[DD-RSH-CAM] polar orthorhombic ZrO2, gold at an interstitial site (Au_{i}) (remark: this charge state isn't settled): dNN(Au–O) at q = -4 = 2.43 angstrom, dNN(Au–O) at q = -5 = 2.47 angstrom
[HSE06 ΔSCF on r²SCAN+rVV10 geometries] amorphous HfO2 with 6.7 OH groups/nm², surface Hf atom (bonded to 7 O; 2.6 Å below the adsorbate-free surface's top heavy atom) beside intact adsorbed Ta(NMe2)5, adsorbed at a surface density of 0.84 × 10¹⁴ per cm² (remark: its lab check passed, but had no case like this; one small patch, and a learned potential made the glass; a bond of the surface opens; less sure for a transition metal in a compound): ΔBE(Hf 4f7/2) vs. the substrate peak = 0.59 eV